K2AuP in Cmcm, #63, Se-for-P substitution (Se_P), 1 of 8 replaced / DFT-r2SCAN (remark: doubtful) / cell spin magnetic moment: 0.123 μB / largest local spin magnetic moment μ_spin: 0.005 μB
Zr2CoS4 in Cm, #8, P-for-S substitution (P_S) (site 4 of 4), 25% P doping / HSEsol / cell spin magnetic moment: 2.021 μB / largest local spin magnetic moment μ_spin: 1.986 μB
CuF3 in P6_322, #182, Cd-for-Cu substitution (Cd_Cu), 1 of 6 replaced / DFT (LDA) (remark: doubtful: a missing or small moment may come from starting with too little spin, or none) / cell spin magnetic moment: 0.000 μB / largest local spin magnetic moment μ_spin: 0.000 μB
ordered Sc0.625Al0.375N in R-3m, #166, C-for-N substitution (C_N) (site 3 of 4), 4.17% C doping / r2SCAN+D3(BJ)-ATM (remark: doubtful: the moment doesn't fit the electron count, so bands are partly filled on this k-mesh) / cell spin magnetic moment: 0.625 μB / largest local spin magnetic moment μ_spin: 0.276 μB
In4GaAl2As7 in R3m, #160, neutral Al monovacancy (V_Al) (site 2 of 2), 42-atom simulation cell / r2SCAN+D3(BJ)-ATM (remark: doubtful) / cell spin magnetic moment: 0.111 μB / largest local spin magnetic moment μ_spin: 0.017 μB
CdAs2 in I4_122, #98, W-for-Cd substitution (W_Cd), 1 of 8 replaced / AM05 (remark: doubtful: the moment doesn't fit the electron count, so bands are partly filled on this k-mesh) / cell spin magnetic moment: 1.852 μB / largest local spin magnetic moment μ_spin: 1.334 μB
Tl2PdCl3Br in Amm2, #38, Se-for-Br substitution (Se_Br), 1 of 4 replaced / mBEEF / cell spin magnetic moment: 1 μB / largest local spin magnetic moment μ_spin: 0.444 μB
Ba2FeNbO6 in Fm-3m, #225, Cl-for-O substitution (Cl_O), 1 of 24 replaced / r2SCAN+rVV10 (remark: not the ground state) / cell spin magnetic moment: 19 μB / largest local spin magnetic moment μ_spin: 3.971 μB